Calculated properties

formula & system & method & remark & isotropic hyperfine interaction with the indium-115 nucleus [MHz] & ¹¹⁵In hyperfine coupling tensor principal component (smallest in magnitude) [MHz] & ¹¹⁵In hyperfine interaction along the principal axis of second-strongest coupling [MHz] & principal ¹¹⁵In hyperfine coupling constant of greatest magnitude [MHz] \\
\hline
melt-quenched amorphous InGaZnO4 (quench rate 3 K/ps) & In atom (neighbours O at 2.05, 2.15 and 2.33 Å; nearest metal Ga at 3.20 Å; 1.7 Å from the defect) with the most spin in its sphere at an O vacancy (charge +1; the missing O was bonded to 1 In, 1 Ga and 2 Zn; nearest metals In at 1.7 Å, Ga at 2.0 Å, Zn at 2.3 Å, Zn at 2.6 Å and Ga at 3.5 Å) & HSE06 on r2SCAN geometries & not checked against measurements; a learned potential made the glass; this method's Ga and In couplings were 30 to 70% too small in two measured radicals; the isotropic part lacks core polarization; this form is never the stable one in HSE06 & 6527 & 6415 & 6418 & 6748 \\
amorphous ternary oxide containing indium and zinc in a mole ratio of 1 to 2 & In atom (neighbours O at 2.10, 2.10, 2.12, 2.13, 2.37 and 2.52 Å; nearest metal In at 3.05 Å; 4.2 Å from the defect) at an O vacancy (charge +1; the missing O was bonded to 2 In and 2 Zn; nearest metals In at 1.8 Å, Zn at 2.0 Å, In at 2.6 Å, Zn at 3.0 Å and Zn at 3.0 Å) & DFT (r2SCAN) & not checked against measurements; a learned potential made the glass; this method's Ga and In couplings were 30 to 70% too small in two measured radicals; the isotropic part lacks core polarization; this form is never the stable one in HSE06 & 18.5 & 17.3 & 17.8 & 20.5 \\
amorphous In-Ga oxide (In:Ga = 2:1) & In atom (neighbours O at 2.08, 2.10, 2.16, 2.32 and 2.33 Å; nearest metal In at 3.21 Å; 2.06 Å from the defect) at an O vacancy (charge +1; the missing O was bonded to 3 In; nearest metals In at 1.9 Å, In at 2.1 Å, In at 2.3 Å, In at 3.4 Å and In at 3.4 Å) & HSE06 on r2SCAN geometries & not checked against measurements; a learned potential made the glass; this method's Ga and In couplings were 30 to 70% too small in two measured radicals; the isotropic part lacks core polarization; this form is never the stable one in HSE06 & 668 & 635 & 638 & 731 \\
amorphous In-Ga-Zn oxide (In:Ga:Zn = 3:1:2) & In atom (neighbours O at 2.14, 2.16, 2.18, 2.19, 2.27 and 2.28 Å; nearest metal Zn at 3.24 Å; 4.91 Å from the defect) at an O vacancy (charge +1; the missing O was bonded to 3 In; nearest metals In at 2.1 Å, In at 2.3 Å, In at 3.0 Å, Zn at 3.4 Å and Zn at 3.4 Å) & DFT (r2SCAN) & not checked against measurements; a learned potential made the glass; it may ionize in a larger cell; this method's Ga and In couplings were 30 to 70% too small in two measured radicals; the isotropic part lacks core polarization; this form is never the stable one in HSE06 & 104 & 102 & 102 & 107 \\
amorphous In-Ga oxide (In:Ga = 1:2) & In atom (neighbours O at 2.07, 2.09, 2.11, 2.18 and 2.44 Å; nearest metal Ga at 3.12 Å; 2.35 Å from the defect) at an O vacancy (charge +1; the missing O was bonded to 2 In and 1 Ga; nearest metals Ga at 1.7 Å, In at 2.0 Å, In at 2.3 Å, Ga at 3.4 Å and Ga at 3.4 Å) & LAK on r2SCAN geometries & not checked against measurements; a learned potential made the glass; the isotropic part lacks core polarization; this form is never the stable one in HSE06 & 62.0 & 57.0 & 59.0 & 70.0 \\
amorphous In-Ga-Zn oxide (In:Ga:Zn = 1:2:1) & In atom (neighbours O at 2.10, 2.21, 2.28 and 2.46 Å; nearest metal Ga at 2.87 Å; 2.55 Å from the defect) with the most spin in its sphere at an O vacancy holding one H (charge 0; as H on metal; the missing O was bonded to 1 In and 2 Ga; nearest metals Ga at 1.9 Å, In at 2.6 Å, Ga at 2.7 Å, In at 3.0 Å and In at 3.6 Å) & LAK on r2SCAN geometries & not checked against measurements; a learned potential made the glass; the isotropic part lacks core polarization; this form is never the stable one in HSE06 & 7766 & 7665 & 7679 & 7953 \\